Computed values

C_N–B_Si in beta-silicon nitride [P6_3/m, No. 176] (charge +1, spin 1/2, on the N site with 3 Si at a mean 1.73 Å, about C1 symmetry, nucleus: Si with 4 N at 1.70 to 1.91 Å, 2.71 Å from the atom with the most spin) was studied in DD-PBE0 on HSE06 geometries, where its net spin on the atom (in its Voronoi cell) equals 0.010 electrons.